First-principles data

* a shorted capacitor of monoclinic (P21/c) ZrO2 (001) between Ru(0001) electrodes, 8 cation planes thick, clamped to the polar phase's lattice, twofold axis a along the polar phase's long axis, hcp Ru strained to fit the film, abrupt single-domain model: r2SCAN+rVV10 (remark: not checked against measurements; the electrode is strained by up to 5.5%) out-of-plane zero-field polarization of the structure at the film center, relative to cubic fluorite 0.0 μC/cm2, D (mid-film) 0.0 μC/cm2, εzz at the film center (relative to bulk at the same in-plane lattice) 0.6 %
* interstitial As at the Σ5 (310)[001] symmetric tilt grain boundary in diamond-cubic Si, most stable interstitial site, charge 0, one solute atom per 0.94 nm²: r²SCAN (remark: not checked against measurements) segregation energy with respect to the interstitial solute in bulk Si (negative if bound) -1.54 eV
* wurtzite-structure AlN containing 25 at.% magnesium and 25 at.% hafnium relative to total cations, zero external stress, single Al24Mg12Hf12N48 SQS cell, lowest-lying free (unconstrained) switching path found, 48-f.u. cell: HSE06 on r2SCAN+rVV10 geometries calculated band gap Eg (at the transition state) 2.33 eV
* hydroxylated α-Al2O3 substrate, (0001) face, bridging OH site density 15.3 nm⁻², reaction O-H* + (O)2Hf(NEtMe)2* → (O)3Hf(NEtMe)* + HNEtMe (later ligand exchange; following O-H* + Hf(NEtMe)4 → O-Hf(NEtMe)3* + HNEtMe and then O-H* + O-Hf(NEtMe)3* → (O)2Hf(NEtMe)2* + HNEtMe; the grafted Hf is bonded to two O and one OH of the surface), surface supercell of 1.37 nm²: RPBE//r2SCAN+rVV10 (remark: r2SCAN+rVV10 missed its lab check on barriers) barrier height 0.11 eV, reverse barrier height with respect to the products in their adsorbed state 1.05 eV, overall kinetic barrier for reaction and desorption (largest cumulative climb between any state and a later one) 0.11 eV
* amorphous phase of In-Ga-Zn-O with 1:1:4 cation stoichiometry, O atom (bonded to 1 In and 3 Zn; 3.38 Å from the defect) at interstitial H (charge -1; as a hydroxyl; nearest metals Zn at 2.2 Å, Zn at 2.4 Å, Zn at 2.4 Å, Ga at 2.6 Å and In at 2.9 Å): r²SCAN (remark: not checked against measurements; a learned potential made the glass; it may ionize in a larger cell; metals trap two of the electrons, and in HSE06 such forms are almost never as stable as charge +1; without the cell's charged background, about 0.2 eV higher per unit of positive charge; with the core hole its sign may differ) initial-state O 1s core-level shift (CLS) from the mean O binding energy in the defect-free film -0.12 eV, initial-state ΔBE(O 1s) vs. the same atom without the defect 0.17 eV
* reaction GaCl(OH)(g) + e⁻ → GaCl⁺(g) + OH(g) + 2e⁻: B2GP-PLYP-D3(BJ)//ωB97X-D3(BJ) (remark: not checked against measurements) reaction threshold energy from thermochemistry at 0 K 11.92 eV
* amorphous InGaZnO4 (cooled at 270 K/ps), Ga atom (neighbours O at 1.83, 1.86, 1.88 and 1.95 Å; nearest metal Ga at 2.96 Å; 2.15 Å from the defect) at an O vacancy (charge +2; the missing O was bonded to 1 In, 2 Ga and 1 Zn; nearest metals Ga at 2.1 Å, In at 2.2 Å, Ga at 2.3 Å, Zn at 2.4 Å and Ga at 3.6 Å): HSE06 ΔSCF on r2SCAN geometries (remark: not checked against measurements; a learned potential made the glass; without the cell's charged background, about 0.2 eV higher per unit of positive charge) XPS chemical shift ΔEb of the Ga 2p level relative to its mean in the defect-free film 1.01 eV
* e + Si2HCl5 → H + Si(SiCl3)Cl2+ + 2e (dissociative ionization, gas phase), parent molecule: pentachlorodisilane: r2SCAN-D4//ωB97X-D3(BJ) (remark: not checked against measurements) reaction threshold energy from thermochemistry at 0 K 11.17 eV